1. ordered Ba0.5Sr0.5Ga2O4 (space group No. 162), neutral missing gallium atom, cell size N_atoms = 42: r2SCAN+rVV10 computed largest energy gap near the Fermi level 2.724 eV, computed energy gap between occupied and unoccupied states 0.000 eV
2. (001)-oriented PtNi2F8 surface (space group No. 12), film thickness 12.5 Å: DFT (PBEsol) (remark: not the ground state) electron affinity (EA) 6.25 eV
3. CrFrN2 (space group No. 227), neutral native chromium interstitial, cell size N_atoms = 32: r2SCAN meta-GGA density of states within about 0.4 eV of the Fermi energy 0.282 states/eV per atom, spin polarization ratio near the Fermi energy 38.06 %, total magnetization of the cell 11.94 μ_B
4. Ga3NPSb (space group Cm), (010) surface, 5.6 Å film: HISS computed minimum direct energy gap 1.612 eV